Compound  System  Method  Distance from the antimony centre to a ligand nitrogen atom [Å]  N-Sb-N bond angle (min.) [°]  Maximum N-Sb-N angle [°]
gaseous Sb(NCO)3  name: tris(isocyanato)antimony  ωB97X-D3(BJ)  2.010  94  96